Calculated properties

missing oxygen atom near the interface of o-HfO2(100) on a-SiO2, 2.1 Å into the amorphous SiO2 from interface 2, at a site bonded to 2 Si
functional: HISS
remark: one site in one model; not converged with the cell's size; the same calculation in HSE06 missed its lab check
effective correlation energy U (charge +1): -1.89 eV

interstitial O near the interface of SiO2 on the polar faces of 4H-SiC, 0.3 Å into the 4H-SiC from interface 1, the Si face, (0001), of 4H-SiC against SiO2, bonded to 1 C + 1 Si at charge 0, bonded to 2 Si at charge -2
functional: HSE06
remark: one site in one model; its rebonding leaves an atom further out short of a bond; the defect moves or rebonds away from this site; its depth differs with its charge; this method missed its lab check
effective correlation energy U (charge -1): -1.96 eV